Task: estimate the GGA-PBEsol result for Co2DyTi2 (space group Fmmm).
Answer: DOS within ~0.4 eV of E_F 1.779 states/eV per atom, spin polarization ratio near the Fermi energy -52.67 % and largest on-site spin moment 4.781 Bohr magnetons

Q: What does HSE12s+SOC give for N3OS2Sc6 (space group C2/m)?
A: The DOS within ~0.4 eV of E_F is 0.249 states/eV per atom.

Task: estimate the WC result for Au5Cr2Ir (space group I4/mmm).
Answer: DOS within ~0.4 eV of E_F 0.669 states/eV per atom, spin polarization ratio near the Fermi energy 67.34 % and largest on-site spin moment 3.453 Bohr magnetons

Q: What does GGA-PBEsol give for Ti2NiAl8 (space group P4/mmm) (on the lattice of Zr2NiAl8)?
A: The DOS within ~0.4 eV of E_F is 0.525 states/eV per atom.

Task: estimate the r²SCAN result for AgInTiZn (space group Cmm2).
Answer: DOS within ~0.4 eV of E_F 0.546 states/eV per atom

Q: What does r²SCAN give for Y6BiO12 (space group R-3) (-1.5% biaxial strain in the (11-20) plane)?
A: The DOS within ~0.4 eV of E_F is 0.553 states/eV per atom, the strain energy is 4.889 meV per atom and the mean in-plane stress (negative in compression) is -3.851 GPa.

Q: What does GGA-PBEsol give for AsSbSc2 (space group P4/mmm)?
A: The DOS within ~0.4 eV of E_F is 0.181 states/eV per atom, the G_VRH is 45.10 GPa, the Young's modulus (Voigt–Reuss–Hill average) is 113.9 GPa, the highest Γ-point phonon frequency of the simulation cell is 271.9 cm^-1, the E_mix (ref. ScSb and ScAs, both Fm-3m) is 63.66 meV per atom and the ν (Hill average) is 0.263.

Task: estimate the r²SCAN result for spinel MgO4Ti2 (-1% strain applied along the [001] axis).
Answer: DOS within ~0.4 eV of E_F 0.588 states/eV per atom, strain energy 0.447 meV per atom and uniaxial stress (+ tensile, − compressive) -1.295 GPa